{"compound": "m-VLaO4", "method": "r2SCAN", "mean atoms-in-molecules (AIM) basin volume for La [Å³]": 17.9, "mean atoms-in-molecules (AIM) basin volume for V [Å³]": 7.4, "mean atoms-in-molecules (AIM) basin volume for O [Å³]": 14.6}